DFT results

crystal; case; method; remark; result
atomic O on the (0001) facet of Ru precovered with 1.9 MeCp ligands per square nanometre; 1.59 nm² surface supercell; optB88-vdW//rev-vdW-DF2; the same calculation in rev-vdW-DF2 missed its lab check on clean surfaces; formation energy (against H2O(g) and H2(g)) -0.67 eV
atomic H adsorbed on Si-terminated NbSi2(10-12) precovered with 9.1 Cl per nm²; 1.53 nm² cell; r2SCAN+rVV10//rev-vdW-DF2; "the same calculation in rev-vdW-DF2 missed its lab check on clean surfaces; the surface itself rearranges; the layer rearranges into a lower form than its reference; the layer has a lower arrangement that the search missed; the search may have missed a lower arrangement of the layer; may include a further rebuilding of the surface"; "formation energy (against H2(g)) -0.28 eV; change in adsorption energy from the clean surface (positive if weaker) 0.26 eV"
interstitial H near the interface of amorphous Al2O3 on SnO(001); 5.3 Å into the SnO from interface 2, bonded to 1 O at charge +1, bonded to 2 Sn at charge -1, Fermi level at the VBM of SnO, against H2 molecules; HSE06+D3(BJ); "one site in one model; not checked against measurements"; "formation energy (charge +1) 0.72 eV; formation energy (charge 0) 1.55 eV; formation energy (charge -1) 1.78 eV"
vacant O site near the boundary between non-crystalline HfO2 and non-crystalline Al2O3; 4.1 Å deep in amorphous HfO2 measured from interface 1, site bonded to 3 Hf atoms, Fermi level at its own VBM, O2 molecules as reservoir; r2SCAN meta-GGA; "one site in one model; not checked against measurements"; "formation energy (charge +1) 4.31 eV; formation energy (charge 0) 7.10 eV; formation energy (charge -1) 11.22 eV; formation energy (charge -2) 15.53 eV"
vacant Si site near the interface of SiO2 on 4H-SiC(1-100); 1.1 Å into the 4H-SiC from interface 2, at a site bonded to 3 C + 1 O, Fermi level at the VBM of 4H-SiC, against Si; r2SCAN meta-GGA; "one site in one model; includes a wider rearrangement of the stack; its rebonding leaves an atom further out short of a bond; a broken-symmetry spin state; not checked against measurements"; "formation energy (charge -1) 9.33 eV; formation energy (charge -2) 11.24 eV"
CH3CH(CH2)CH3 adsorbed on Al-terminated NiAl(100); -; RPBE//rev-vdW-DF2; the same calculation in rev-vdW-DF2 missed its lab check; formation energy (against CH4(g) and H2(g)) 2.66 eV
interstitial hydrogen near the interface of SiO2 with Si0.5Ge0.5(001) pseudomorphically strained to Si; 8.6 Å into the Si0.5Ge0.5 from interface 1, bonded to 1 Ge + 1 Si at charge +1, bonded to 1 Si at charge -1, Fermi level at the VBM of Si0.5Ge0.5, against H2 molecules; HSE06 hybrid DFT; "one site in one model; not checked against measurements"; formation energy (charge -1) 1.81 eV
Ir(C2H4)2Cp adsorbed on Ir(111) precovered with 1.2 (Cp) per nm²; 1.61 nm² surface supercell; r2SCAN+rVV10//rev-vdW-DF2; the same calculation in rev-vdW-DF2 missed its lab check on clean surfaces; formation energy (against Ir(C2H4)2Cp(g)) -1.07 eV